{"compound": "WIr", "space_group": "P4/mmm", "system": "(110) surface, 5.8 Å film", "method": "GAM", "density of states N(E) averaged over approximately EF ± 0.2 eV [states/eV per atom]": 1.042}
{"compound": "tetragonal WRhPtNi", "space_group": "I4̄m2", "system": "(100) face, 7.6-Å-thick slab", "method": "HSE", "remark": "doubtful: it includes the strain energy of another functional's geometry", "surface formation energy [J/m2]": 2.9}
{"compound": "trigonal CaMg₅P₄", "space_group": "P3̄m1", "system": "(112̄0) face, 8.4-Å-thick slab", "method": "HSE", "avg. NN distance rNN [Å]": 2.567, "film thickness measured between the outermost atomic centers [Å]": 6.516, "shortest interatomic contact [Å]": 2.501}
{"compound": "cubic CoNi₃Mn₄", "space_group": "Im3̄m", "method": "revTPSS", "remark": "doubtful: it includes the strain energy of another functional's geometry", "enthalpy of mixing ΔH_mix from the Pm3̄m end members NiMn and CoMn [meV/atom]": -15.64}
{"compound": "monoclinic Mg₆Pt₅Au", "space_group": "P2/m", "system": "silver-on-magnesium substitution (Ag_Mg) (next to 2 Au, 4 Mg and 6 Pt), site fraction 1/12", "method": "SOGGA11", "density of states N(E) averaged over approximately EF ± 0.4 eV [states/eV per atom]": 0.231}
{"compound": "L12 VPt₃", "system": "hafnium-on-vanadium substitution (Hf_V), site fraction 1/8", "method": "optB88-vdW", "density of states N(E) averaged over approximately EF ± 0.4 eV [states/eV per atom]": 1.001, "spin polarization near the Fermi level [%]": 62.90, "net magnetic moment of the simulation cell (spin only) [μ_B]": 8.615, "largest local magnetic moment (spin contribution) [μ_B]": 1.468}
{"compound": "monoclinic CaH₂ZnSiO₅", "space_group": "Cc", "method": "evGW@r2SCAN", "calculated largest Eg near the Fermi energy [eV]": 7.285, "calculated E_LUMO − E_HOMO [eV]": 7.285}
{"compound": "trigonal Ge₁₅SbSi₃₂", "space_group": "P3m1", "method": "r²SCAN", "a-axis length [Å]": 7.788, "lattice parameter c [Å]": 19.38}
{"compound": "3R-CuAlO₂", "system": "(112̄0) face, 7.1-Å-thick slab", "method": "r2SCAN+D3(BJ)", "EA [eV]": 2.7}
{"compound": "trigonal Zn₆Se₅Te", "space_group": "P3m1", "system": "chlorine-on-selenium substitution (Cl_Se) (site 1 of 5), x_Cl = 20%", "method": "WC", "remark": "doubtful", "net magnetic moment of the simulation cell (spin only) [μ_B]": 0.166, "largest local magnetic moment (spin contribution) [μ_B]": 0.084}
{"compound": "tetragonal Ti₂RuSi₂", "space_group": "P4/mbm", "system": "(100) face, 12.3-Å-thick slab", "method": "DFT-LDA", "density of states N(E) averaged over approximately EF ± 0.2 eV [states/eV per atom]": 0.712}
{"compound": "monoclinic NaSnF₂Br", "space_group": "P2₁/m", "system": "(001) face, 7.7-Å-thick slab", "method": "GGA-PBEsol", "surface formation energy [J/m2]": 0.2}
{"compound": "monoclinic InCu₃Au₄Sn₄", "space_group": "C2/m", "system": "(100) face, 6.6-Å-thick slab", "method": "HSE", "remark": "doubtful: it includes the strain energy of another functional's geometry", "surface formation energy [J/m2]": 0.6}
{"compound": "monoclinic La₅Ag₄", "space_group": "C2/m", "system": "(010) face, 8.0-Å-thick slab", "method": "HSE03", "remark": "doubtful: it includes the strain energy of another functional's geometry", "surface formation energy [J/m2]": 0.7}
{"compound": "monoclinic Hf₄ZrS₄Se₆", "space_group": "Cm", "system": "free-standing 2D crystal, layer count 2", "method": "optB88-vdW", "EA [eV]": 5.3}
{"compound": "tetragonal CrRh₂Co", "space_group": "I4/mmm", "system": "(100) face, 5.6-Å-thick slab", "method": "GGA-PBEsol", "remark": "doubtful", "surface formation energy [J/m2]": 3.0}
{"compound": "tetragonal BaAlSiF", "space_group": "P4/nmm", "system": "(100) face, 8.4-Å-thick slab", "method": "r²SCAN", "IP [eV]": 3.4}
{"compound": "Mg5In6Al", "space_group": "Immm", "system": "(001) surface, 6.8 Å film", "method": "HSE", "calculated energy gap [eV]": 0.0}
{"compound": "trigonal Mg₃Y₃IrCuZn", "space_group": "P3", "system": "neutral magnesium-on-yttrium antisite defect (Mg_Y), 27-atom cell, chemical potentials of the pure elements", "method": "MS-B86bl", "remark": "doubtful: it includes the strain energy of another functional's geometry", "E_f [eV]": 0.9}
{"compound": "rhombohedral Mg₄Au₂Zn", "space_group": "R3̄m", "system": "neutral gold-on-magnesium antisite defect (Au_Mg) (11-fold site), supercell size: 28 atoms", "method": "optB86b-vdW", "density of states N(E) averaged over approximately EF ± 0.4 eV [states/eV per atom]": 0.317}
{"compound": "trigonal Hf₃Ti₃GeSi₂", "space_group": "P31m", "system": "zirconium-on-hafnium substitution (Zr_Hf), site fraction 1/9", "method": "r²SCAN", "substitutional energy [eV]": -0.2}
{"compound": "tetragonal Ir₂CoZn", "space_group": "P4mm", "system": "(110) face, 7.6-Å-thick slab", "method": "GGA-PBEsol", "workfunction [eV]": 5.2}
{"compound": "orthorhombic Pb₅CdS₃Se₃", "space_group": "Pmm2", "system": "nitrogen-on-sulfur substitution (N_S) (site 1 of 3), site fraction 1/6", "method": "HSE", "calculated largest Eg near the Fermi energy [eV]": 0.535, "calculated E_LUMO − E_HOMO [eV]": 0.000}
{"compound": "RhPt2Zn", "space_group": "Cmmm", "system": "neutral Zn-on-Pt antisite, 32-atom cell, from the pure elements", "method": "r2SCAN+SOC", "remark": "doubtful: it includes the strain energy of another functional's geometry", "E_f [eV]": -0.1}
{"compound": "trigonal Ba₃La₆CoCu₂", "space_group": "P3̄1m", "method": "HISS", "remark": "doubtful: the cell and its end members may not have kept one structure", "enthalpy of mixing ΔH_mix from the P3̄m1 end members BaLa₂Co and BaLa₂Cu [meV/atom]": -25.15}
{"compound": "fluorite-type PuH₂", "system": "neutral carbon interstitial defect (Cᵢ), supercell size: 24 atoms", "method": "r2SCAN+SOC", "remark": "not the ground state", "density of states N(E) averaged over approximately EF ± 0.4 eV [states/eV per atom]": 0.830, "net magnetic moment of the simulation cell (spin only) [μ_B]": 39.4, "largest local magnetic moment (spin contribution) [μ_B]": 4.835, "largest single-atom μ_orb (magnitude) [μ_B]": 1.716}
{"compound": "monoclinic AgFeZr₂F₁₁", "space_group": "C2/m", "system": "lutetium-on-zirconium substitution (Lu_Zr), site fraction 1/4", "method": "MN15", "calculated E_LUMO − E_HOMO [eV]": 1.507, "net magnetic moment of the simulation cell (spin only) [μ_B]": 9, "largest local magnetic moment (spin contribution) [μ_B]": 4.119}
{"compound": "trigonal ScCo₂ZnGe₂", "space_group": "P3̄m1", "method": "GGA-PBEsol", "elastic constant C33 [GPa]": 173.2, "elastic constant C44 [GPa]": 66.24, "νH": 0.305, "vL (polycrystal) [km/s]": 5.371, "S-wave velocity of the polycrystalline material [km/s]": 2.843, "θD from the mean sound velocity [K]": 392.4}
{"compound": "hexagonal Laves phase MgIr₂", "method": "GGA-PBEsol", "density of states N(E) averaged over approximately EF ± 0.4 eV [states/eV per atom]": 0.732}
{"compound": "TiPt₄", "system": "(001)-oriented film, ca. 14 Å thick, in the ordered crystal's own setting", "method": "DFT-LDA", "calculated energy gap [eV]": 0.0}
{"compound": "Co3Zn2Ge2", "space_group": "R-3m", "method": "GGA-PBEsol", "heat of formation [eV/atom]": -0.2}
{"compound": "hexagonal Ti₃Sn", "system": "lead-on-tin substitution (Pb_Sn), x_Pb = 25%", "method": "GGA-PBEsol", "density of states N(E) averaged over approximately EF ± 0.4 eV [states/eV per atom]": 1.228}